Relaxed structures from a DFT study of OH adsorbed on α-cristobalite SiO2(101) with 4.9 Si-H per nm²

They can include metastable forms and reference structures, such as a clean host or a free molecule. Learned potentials proposed many of the starting structures, and made any amorphous part.

A slab (H17O57Si32, net moment 1 μB), relaxed in r2SCAN+rVV10 with the first 40 atoms held:
106
Lattice="12.8567 0 0 -2.0524 12.6918 0 0 0 25" pbc="T T F"
H 7.08 2.814 5
H 3.353 5.987 5
H -0.375 9.16 5
H 8.755 12.333 5
H 1.73 0.184 5.474
H 10.859 3.357 5.474
H 7.132 6.53 5.474
H 3.405 9.703 5.474
O 5.86 1.102 6.332
O 2.133 4.275 6.332
O 11.262 7.448 6.332
O 7.535 10.621 6.332
Si 6.589 2.542 6.355
Si 2.862 5.715 6.355
Si -0.866 8.888 6.355
Si 8.264 12.061 6.355
Si 2.254 0.294 6.843
O 9.267 0.518 6.773
Si 11.383 3.467 6.843
O 5.539 3.691 6.773
Si 7.656 6.64 6.843
O 1.812 6.864 6.773
Si 3.929 9.813 6.843
O 10.941 10.037 6.773
O 0 2.816 6.898
O 9.129 5.989 6.898
O 5.402 9.162 6.898
O 1.675 12.335 6.898
Si 5.232 0.017 7.345
O 2.383 1.84 7.29
Si 1.505 3.19 7.345
O 11.512 5.013 7.29
Si 10.634 6.363 7.345
O 7.785 8.186 7.29
Si 6.907 9.536 7.345
O 4.058 11.358 7.29
O 7.806 2.577 7.414
O 4.078 5.75 7.414
O 0.351 8.923 7.414
O 9.48 12.096 7.414
Si 9.104 1.719 7.846
Si 5.376 4.892 7.844
Si 1.649 8.065 7.845
Si 10.778 11.238 7.845
O 10.408 2.673 7.865
O 6.681 5.846 7.865
O 2.953 9.019 7.865
O -0.774 12.192 7.865
O 5.261 0.648 8.832
O 1.539 3.816 8.836
O 10.665 6.988 8.836
O 6.94 10.162 8.834
O 8.899 1.129 9.333
O 5.172 4.3 9.33
O 1.448 7.472 9.331
O 10.578 10.646 9.331
Si 4.71 0.379 10.322
O 0.22 2.115 10.324
Si 0.973 3.545 10.321
O 9.351 5.288 10.332
Si 10.103 6.719 10.324
O 5.628 8.464 10.334
Si 6.379 9.894 10.322
O 1.915 11.637 10.341
O 3.666 1.539 10.735
O -0.066 4.71 10.73
O 9.065 7.884 10.734
O 5.338 11.063 10.716
Si 9.505 1.284 10.823
Si 5.779 4.46 10.819
Si 2.056 7.628 10.82
Si -1.669 10.802 10.819
O 10.972 0.616 10.905
O 7.244 3.786 10.901
O 3.523 6.959 10.901
O -0.199 10.141 10.898
O 5.931 6.012 11.244
O 2.203 9.18 11.246
O -1.527 12.356 11.245
Si 12.482 1.006 11.344
O 9.652 2.836 11.254
Si 8.752 4.179 11.348
O 5.928 0.429 11.383
O 2.174 3.573 11.404
O 11.308 6.749 11.402
Si 5.029 7.354 11.351
O 7.588 9.933 11.393
Si 1.309 10.525 11.352
O 8.517 0.52 11.845
Si 3.493 2.73 11.825
O 4.788 3.7 11.841
Si -0.233 5.9 11.823
O 1.065 6.864 11.839
Si 8.897 9.079 11.823
O 10.201 10.037 11.84
Si 5.17 12.243 11.805
H 12.523 1.52 12.721
H 8.786 4.691 12.727
H 5.067 7.86 12.73
H 1.337 11.031 12.732
H 3.317 2.187 13.177
H -0.415 5.356 13.173
H 8.711 8.538 13.173
O 4.952 11.542 13.247
H 6.793 2.231 13.486
H 4.964 12.093 14.031

A slab (H17O57Si32, net moment 1 μB), relaxed in r2SCAN+rVV10 with the first 40 atoms held:
106
Lattice="12.8567 0 0 -2.0524 12.6918 0 0 0 25" pbc="T T F"
H 7.08 2.814 5
H 3.353 5.987 5
H -0.375 9.16 5
H 8.755 12.333 5
H 1.73 0.184 5.474
H 10.859 3.357 5.474
H 7.132 6.53 5.474
H 3.405 9.703 5.474
O 5.86 1.102 6.332
O 2.133 4.275 6.332
O 11.262 7.448 6.332
O 7.535 10.621 6.332
Si 6.589 2.542 6.355
Si 2.862 5.715 6.355
Si -0.866 8.888 6.355
Si 8.264 12.061 6.355
Si 2.254 0.294 6.843
O 9.267 0.518 6.773
Si 11.383 3.467 6.843
O 5.539 3.691 6.773
Si 7.656 6.64 6.843
O 1.812 6.864 6.773
Si 3.929 9.813 6.843
O 10.941 10.037 6.773
O 0 2.816 6.898
O 9.129 5.989 6.898
O 5.402 9.162 6.898
O 1.675 12.335 6.898
Si 5.232 0.017 7.345
O 2.383 1.84 7.29
Si 1.505 3.19 7.345
O 11.512 5.013 7.29
Si 10.634 6.363 7.345
O 7.785 8.186 7.29
Si 6.907 9.536 7.345
O 4.058 11.358 7.29
O 7.806 2.577 7.414
O 4.078 5.75 7.414
O 0.351 8.923 7.414
O 9.48 12.096 7.414
Si 9.104 1.719 7.844
Si 5.376 4.892 7.844
Si 1.649 8.065 7.845
Si 10.778 11.238 7.844
O 10.408 2.673 7.865
O 6.68 5.846 7.865
O 2.953 9.019 7.864
O -0.774 12.192 7.865
O 5.263 0.638 8.838
O 1.535 3.815 8.836
O 10.663 6.991 8.835
O 6.95 10.157 8.836
O 8.899 1.127 9.329
O 5.172 4.3 9.329
O 1.445 7.471 9.329
O 10.574 10.647 9.33
Si 4.69 0.376 10.323
O 0.207 2.123 10.326
Si 0.965 3.551 10.321
O 9.334 5.297 10.323
Si 10.092 6.724 10.319
O 5.593 8.484 10.325
Si 6.362 9.905 10.315
O 1.873 11.645 10.33
O 3.664 1.554 10.724
O -0.072 4.721 10.723
O 9.055 7.895 10.724
O 5.345 11.097 10.69
Si 9.5 1.289 10.819
Si 5.771 4.468 10.82
Si 2.043 7.636 10.822
Si -1.682 10.807 10.822
O 10.964 0.617 10.912
O 7.235 3.794 10.914
O 3.508 6.963 10.915
O -0.22 10.133 10.917
O 9.648 2.844 11.238
O 5.924 6.026 11.229
O 2.192 9.19 11.238
O -1.534 12.362 11.243
Si 12.475 1.011 11.347
Si 8.747 4.185 11.345
Si 5.017 7.364 11.344
O 5.886 0.397 11.409
O 2.163 3.577 11.405
O 11.29 6.75 11.404
O 7.553 9.921 11.413
Si 1.291 10.531 11.354
O 8.506 0.532 11.838
Si 3.486 2.737 11.823
O 4.774 3.717 11.841
Si -0.246 5.906 11.821
O 1.046 6.879 11.839
Si 8.88 9.079 11.821
O 10.17 10.055 11.838
Si 5.157 12.256 11.808
H 12.519 1.522 12.725
H 8.797 4.697 12.723
H 5.071 7.869 12.724
H 1.333 11.039 12.731
H 3.31 2.188 13.171
H -0.424 5.356 13.169
H 8.705 8.533 13.171
O 4.905 11.646 13.286
H 8.232 11.742 13.535
H 5.673 11.373 13.791

A slab (H17O57Si32, net moment 1 μB), relaxed in r2SCAN+rVV10 with the first 40 atoms held:
106
Lattice="12.8567 0 0 -2.0524 12.6918 0 0 0 25" pbc="T T F"
H 7.08 2.814 5
H 3.353 5.987 5
H -0.375 9.16 5
H 8.755 12.333 5
H 1.73 0.184 5.474
H 10.859 3.357 5.474
H 7.132 6.53 5.474
H 3.405 9.703 5.474
O 5.86 1.102 6.332
O 2.133 4.275 6.332
O 11.262 7.448 6.332
O 7.535 10.621 6.332
Si 6.589 2.542 6.355
Si 2.862 5.715 6.355
Si -0.866 8.888 6.355
Si 8.264 12.061 6.355
Si 2.254 0.294 6.843
O 9.267 0.518 6.773
Si 11.383 3.467 6.843
O 5.539 3.691 6.773
Si 7.656 6.64 6.843
O 1.812 6.864 6.773
Si 3.929 9.813 6.843
O 10.941 10.037 6.773
O 0 2.816 6.898
O 9.129 5.989 6.898
O 5.402 9.162 6.898
O 1.675 12.335 6.898
Si 5.232 0.017 7.345
O 2.383 1.84 7.29
Si 1.505 3.19 7.345
O 11.512 5.013 7.29
Si 10.634 6.363 7.345
O 7.785 8.186 7.29
Si 6.907 9.536 7.345
O 4.058 11.358 7.29
O 7.806 2.577 7.414
O 4.078 5.75 7.414
O 0.351 8.923 7.414
O 9.48 12.096 7.414
Si 9.104 1.718 7.845
Si 5.376 4.892 7.844
Si 1.649 8.066 7.844
Si 10.778 11.238 7.844
O 10.408 2.673 7.865
O 6.679 5.847 7.865
O 2.955 9.018 7.865
O -0.774 12.191 7.865
O 5.266 0.639 8.837
O 1.539 3.816 8.835
O 10.668 6.988 8.836
O 6.939 10.163 8.836
O 8.902 1.121 9.328
O 5.172 4.295 9.328
O 1.445 7.481 9.333
O 10.566 10.64 9.325
Si 4.715 0.353 10.326
O 0.244 2.089 10.314
Si 0.983 3.526 10.322
O 9.364 5.266 10.312
Si 10.11 6.7 10.321
O 5.643 8.444 10.316
Si 6.387 9.882 10.324
O 1.926 11.606 10.325
O 3.666 1.506 10.744
O -0.066 4.678 10.743
O 9.063 7.855 10.741
Si 9.517 1.268 10.815
Si 5.785 4.434 10.816
Si 2.047 7.62 10.825
Si -1.668 10.782 10.81
O 5.339 11.029 10.754
O 10.986 0.602 10.884
O 7.255 3.773 10.889
O 3.521 6.96 10.896
O -0.2 10.115 10.861
O 9.663 2.82 11.245
O 5.928 5.989 11.247
O -1.52 12.332 11.246
Si 12.494 0.987 11.335
Si 8.764 4.162 11.335
Si 5.036 7.333 11.32
O 2.195 9.167 11.282
Si 1.293 10.519 11.349
O 5.923 0.393 11.399
O 2.189 3.557 11.397
O 11.313 6.726 11.399
O 7.593 9.904 11.399
O 8.535 0.498 11.835
Si 3.499 2.704 11.828
O 4.8 3.667 11.835
Si -0.232 5.874 11.829
O 1.069 6.835 11.835
Si 8.906 9.053 11.827
O 10.209 10.01 11.832
Si 5.178 12.232 11.839
H 12.527 1.506 12.71
H 8.797 4.683 12.71
H 5.075 7.852 12.703
H 1.282 11.054 12.714
H 3.317 2.172 13.182
H -0.415 5.341 13.182
H 8.722 8.52 13.18
H 5.003 11.706 13.194
H 3.615 8.958 13.479
O 2.991 9.572 13.906

A slab (H17O57Si32, net moment 1 μB), relaxed in r2SCAN+rVV10 with the first 40 atoms held:
106
Lattice="12.8567 0 0 -2.0524 12.6918 0 0 0 25" pbc="T T F"
H 7.08 2.814 5
H 3.353 5.987 5
H -0.375 9.16 5
H 8.755 12.333 5
H 1.73 0.184 5.474
H 10.859 3.357 5.474
H 7.132 6.53 5.474
H 3.405 9.703 5.474
O 5.86 1.102 6.332
O 2.133 4.275 6.332
O 11.262 7.448 6.332
O 7.535 10.621 6.332
Si 6.589 2.542 6.355
Si 2.862 5.715 6.355
Si -0.866 8.888 6.355
Si 8.264 12.061 6.355
Si 2.254 0.294 6.843
O 9.267 0.518 6.773
Si 11.383 3.467 6.843
O 5.539 3.691 6.773
Si 7.656 6.64 6.843
O 1.812 6.864 6.773
Si 3.929 9.813 6.843
O 10.941 10.037 6.773
O 0 2.816 6.898
O 9.129 5.989 6.898
O 5.402 9.162 6.898
O 1.675 12.335 6.898
Si 5.232 0.017 7.345
O 2.383 1.84 7.29
Si 1.505 3.19 7.345
O 11.512 5.013 7.29
Si 10.634 6.363 7.345
O 7.785 8.186 7.29
Si 6.907 9.536 7.345
O 4.058 11.358 7.29
O 7.806 2.577 7.414
O 4.078 5.75 7.414
O 0.351 8.923 7.414
O 9.48 12.096 7.414
Si 9.104 1.718 7.845
Si 5.376 4.892 7.844
Si 1.65 8.065 7.845
Si 10.778 11.238 7.845
O 10.408 2.673 7.865
O 6.681 5.846 7.866
O 2.953 9.02 7.865
O -0.774 12.192 7.865
O 5.268 0.643 8.835
O 1.538 3.814 8.837
O 10.664 6.988 8.836
O 6.939 10.17 8.831
O 8.899 1.126 9.33
O 5.169 4.299 9.329
O 1.454 7.465 9.329
O 10.572 10.644 9.329
Si 4.704 0.367 10.32
O 0.224 2.109 10.325
Si 0.975 3.54 10.322
O 9.362 5.279 10.329
Si 10.106 6.715 10.324
O 5.636 8.453 10.296
Si 6.378 9.889 10.317
O 1.893 11.632 10.316
O 3.666 1.534 10.73
O -0.064 4.704 10.734
O 9.062 7.871 10.741
O 5.331 11.045 10.73
Si 9.503 1.275 10.821
Si 5.778 4.454 10.817
Si 2.061 7.627 10.818
Si -1.678 10.795 10.819
O 10.972 0.61 10.899
O 7.245 3.787 10.896
O 3.53 6.962 10.907
O -0.211 10.128 10.894
O 5.922 6.004 11.248
O 2.198 9.181 11.236
O -1.53 12.348 11.247
Si 12.48 1 11.343
O 9.649 2.827 11.252
Si 8.754 4.173 11.344
Si 5.043 7.36 11.32
Si 1.297 10.522 11.335
O 5.902 0.39 11.405
O 2.178 3.57 11.403
O 11.315 6.749 11.398
O 7.588 9.926 11.386
O 8.514 0.508 11.837
Si 3.495 2.721 11.823
O 4.79 3.692 11.841
Si -0.228 5.899 11.822
O 1.075 6.858 11.839
Si 8.889 9.069 11.826
O 10.194 10.028 11.839
Si 5.165 12.231 11.827
H 12.519 1.515 12.72
H 8.787 4.687 12.722
H 1.335 11.038 12.713
O 5.15 8.035 12.793
H 3.316 2.179 13.174
H -0.41 5.359 13.174
H 8.704 8.535 13.178
H 4.987 11.693 13.179
H 4.909 7.522 13.565
H 3.318 9.841 13.946

A slab (H17O57Si32, net moment 1 μB), relaxed in r2SCAN+rVV10 with the first 40 atoms held:
106
Lattice="12.8567 0 0 -2.0524 12.6918 0 0 0 25" pbc="T T F"
H 7.08 2.814 5
H 3.353 5.987 5
H -0.375 9.16 5
H 8.755 12.333 5
H 1.73 0.184 5.474
H 10.859 3.357 5.474
H 7.132 6.53 5.474
H 3.405 9.703 5.474
O 5.86 1.102 6.332
O 2.133 4.275 6.332
O 11.262 7.448 6.332
O 7.535 10.621 6.332
Si 6.589 2.542 6.355
Si 2.862 5.715 6.355
Si -0.866 8.888 6.355
Si 8.264 12.061 6.355
Si 2.254 0.294 6.843
O 9.267 0.518 6.773
Si 11.383 3.467 6.843
O 5.539 3.691 6.773
Si 7.656 6.64 6.843
O 1.812 6.864 6.773
Si 3.929 9.813 6.843
O 10.941 10.037 6.773
O 0 2.816 6.898
O 9.129 5.989 6.898
O 5.402 9.162 6.898
O 1.675 12.335 6.898
Si 5.232 0.017 7.345
O 2.383 1.84 7.29
Si 1.505 3.19 7.345
O 11.512 5.013 7.29
Si 10.634 6.363 7.345
O 7.785 8.186 7.29
Si 6.907 9.536 7.345
O 4.058 11.358 7.29
O 7.806 2.577 7.414
O 4.078 5.75 7.414
O 0.351 8.923 7.414
O 9.48 12.096 7.414
Si 9.104 1.718 7.845
Si 5.376 4.893 7.844
Si 1.65 8.065 7.845
Si 10.778 11.238 7.845
O 10.408 2.673 7.865
O 6.681 5.846 7.866
O 2.953 9.02 7.865
O -0.774 12.192 7.865
O 5.266 0.643 8.835
O 1.538 3.814 8.837
O 10.665 6.988 8.836
O 6.938 10.172 8.83
O 8.898 1.126 9.33
O 5.17 4.302 9.33
O 1.454 7.466 9.329
O 10.574 10.644 9.33
Si 4.701 0.369 10.32
O 0.22 2.111 10.326
Si 0.973 3.541 10.322
O 9.361 5.28 10.33
Si 10.106 6.715 10.324
O 5.628 8.457 10.29
Si 6.374 9.891 10.315
O 1.889 11.635 10.32
O 3.665 1.538 10.728
O -0.065 4.707 10.732
O 9.062 7.873 10.738
O 5.33 11.048 10.729
Si 9.502 1.275 10.822
Si 5.777 4.457 10.819
Si 2.062 7.629 10.818
Si -1.678 10.797 10.821
O 10.97 0.61 10.902
O 7.244 3.79 10.9
O 3.531 6.963 10.906
O -0.211 10.13 10.902
O 2.2 9.183 11.234
O -1.531 12.351 11.247
Si 12.478 1.001 11.344
O 9.648 2.828 11.252
Si 8.754 4.174 11.345
O 5.923 6.008 11.251
Si 5.043 7.363 11.319
Si 1.299 10.523 11.339
O 5.9 0.395 11.403
O 2.175 3.571 11.404
O 11.314 6.75 11.4
O 7.585 9.923 11.383
O 8.512 0.509 11.839
Si 3.493 2.724 11.822
O 4.786 3.697 11.842
Si -0.228 5.9 11.822
O 1.074 6.861 11.838
Si 8.888 9.069 11.824
O 10.19 10.032 11.84
Si 5.162 12.233 11.826
H 12.517 1.516 12.721
H 8.79 4.688 12.723
H 1.341 11.035 12.717
O 5.15 8.043 12.79
H 3.315 2.181 13.173
H -0.409 5.36 13.173
H 8.702 8.532 13.175
H 4.98 11.693 13.177
H 5.007 7.504 13.569
H 6.729 10.18 14.179
